r2SCAN-D4/SMD//B3LYP-D4 run on hydrolytic Si–N scission mediated by aqueous H₃PO₄ in a Si(NH₂)₃-NH₂ cluster representing silicon nitride, plus 3 explicit H2O, etchant conc. 1 M, proceeding associatively (remark: this method missed its lab check; in ωB97M-V/SMD it lies below a neighboring minimum, so is no barrier from that side) finished: relative free energy of TS3 (2 H transfers, 25 °C, isolated reactants = 0) = -36.4 kJ mol⁻¹
ωB97M-V/C-PCM//B3LYP-D4 run on acetic acid attack in water that cleaves the W–O bond of a WO₂(OH)-OWO₂OH cluster used to model WO₃, 3 additional explicit water molecules, 1 M etchant, pathway in which the metal first binds the incoming group (remark: this method missed its lab check; no saddle was found, so a constrained structure stands in for it; includes the metal's uptake of water; the metal may hold too few waters; forms with a further bridge, which can be much lower, were left out) finished: ΔG‡ for W-O bond cleavage via TS3 measured from the separated reactants at 25 °C = 7.2 kJ mol⁻¹